According to DFT-PBE, Li2CaNi6Rh3 [R-3m] has a calculated band-gap energy of 0.00 eV.

According to DFT-HSE06, monoclinic K2HgBr4 (potassium tetrabromomercurate) [P21, monoclinic] has a calculated band-gap energy of 3.52 eV.

At the DFT-r2SCAN level, trigonal EuSbSiO6 [P312, trigonal] shows a calculated band-gap energy of 0.52 eV.

According to DFT-r2SCAN, α-yttrium disilicate has a calculated band-gap energy of 5.47 eV.

At the DFT-HSE06 level, 6H-lead iodide [P3m1, trigonal] shows a calculated band-gap energy of 2.94 eV. Measurements on PbI2 (P-3m1) find a band gap of 2.4 eV (approximate).

According to DFT-r2SCAN, NbW2Os [P42/mmc] has a calculated band-gap energy of 0.00 eV.

According to DFT-HSE06, monoclinic AgBiCdO4 [P2/m, monoclinic] has a calculated band-gap energy of 0.72 eV.

According to DFT-r2SCAN, tetragonal HfNi2Al5 [I4/mmm, tetragonal] has a calculated band-gap energy of 0.00 eV.

According to r2SCAN+rVV10, orthorhombic K2C2O4 (potassium oxalate) [Pbam, orthorhombic] has a calculated band-gap energy of 3.08 eV.

At the DFT-PBE level, tetragonal AgBrCl2 [P42/m, tetragonal] (no spin) shows a calculated band-gap energy of 1.86 eV.

At the DFT-HSE06 level, trigonal Ba8Hf3Nb4O24 [P-3m1, trigonal] shows a calculated band-gap energy of 4.67 eV.

According to DFT-r2SCAN, triclinic Ba2H3PO4(HPO3)2 [P1, triclinic] has a calculated band-gap energy of 6.29 eV.

At the DFT-HSE06 level, orthorhombic Ba3Er2O6 [Cmce, orthorhombic] (remark: 4f levels left out) shows a calculated band-gap energy of 3.98 eV.

At the DFT-PBE level, orthorhombic YRhIn [Pnma, orthorhombic] shows a calculated band-gap energy of 0.00 eV.

According to DFT-r2SCAN, tetragonal Zr5Nb11N4 [P4mm, tetragonal] has a calculated band-gap energy of 0.00 eV.

According to DFT-HSE06, orthorhombic Si2As2Te [Imm2, orthorhombic] has a calculated band-gap energy of 0.51 eV.

At the DFT-r2SCAN level, tetragonal BaNi5InP2 [P4/mmm, tetragonal] shows a calculated band-gap energy of 0.00 eV.

At the DFT-HSE06 level, hexagonal Rb3TaSe5 [P63/m, hexagonal] shows a calculated band-gap energy of 0.00 eV.

At the DFT-HSE06 level, triclinic NaAgAs2S4 [P1, triclinic] shows a calculated band-gap energy of 1.50 eV.

According to DFT-PBE, orthorhombic NaGd2CuS4 [Cmcm, orthorhombic] has a calculated band-gap energy of 1.05 eV.

According to DD-r2SCANH with spin-orbit coupling, tetragonal Sr2InO3Br [P4/nmm, tetragonal] has a calculated band-gap energy of 4.90 eV.

According to DFT-HSE06, hexagonal RbYSe2 [P63/mmc, hexagonal] has a calculated band-gap energy of 2.92 eV.

At the r2SCAN+rVV10 level, trigonal Hf2ZrTe2S4 [P-3m1, trigonal] shows a calculated band-gap energy of 0.00 eV.

According to optB86b-vdW, monoclinic La2Lu2TeSe5 [Cm, monoclinic] has a calculated band-gap energy of 0.28 eV.

According to DFT-r2SCAN, monoclinic Na3ZrF6 [C2/m, monoclinic] has a calculated band-gap energy of 0.98 eV.

At the DFT-HSE06 level, cubic thallium cadmium fluoride shows a calculated band-gap energy of 5.49 eV.

At the r2SCAN+rVV10 level, CaSb [Fm-3m] (no spin) shows a calculated band-gap energy of 0.00 eV.

At the r2SCAN+U level, orthorhombic LiCr2F6 [Cccm, orthorhombic] shows a calculated band-gap energy of 2.88 eV.

At the DFT-HSE06 level, Ra2YInO5 [Ima2] shows a calculated band-gap energy of 3.14 eV.

At the DFT-PBEsol level, rhombohedral Ba3Tm4O9 [R3, rhombohedral] (remark: 4f levels left out) shows a calculated band-gap energy of 3.69 eV.

At the evGW0 level, K3As [P63/mmc] shows a calculated band-gap energy of 1.10 eV.

According to DFT-HSE06, tetragonal BeCO3 (beryllium carbonate) [P42/mnm, tetragonal] has a calculated band-gap energy of 7.66 eV.